Simulation summary

With r2SCAN+rVV10, we obtain for an O vacancy with added F near the interface of amorphous HfO2 on monolayer WSe2 (2.0 Å into the amorphous HfO2 from interface 1) (remark: one site in one model; the defect moves or rebonds away from this site; includes a wider rearrangement of the stack; a lower structure may be missing; not checked against measurements) a binding energy (positive if bound) relative to interstitial F 5.5 Å into the amorphous HfO2 (Fermi level at the VBM of monolayer WSe2) of 2.45 eV, a binding energy (positive if bound) relative to interstitial F 5.5 Å into the amorphous HfO2 (Fermi level at mid-gap of monolayer WSe2) of 2.45 eV and a binding energy (positive if bound) relative to interstitial F 5.5 Å into the amorphous HfO2 (Fermi level at the CBM of monolayer WSe2) of 2.45 eV.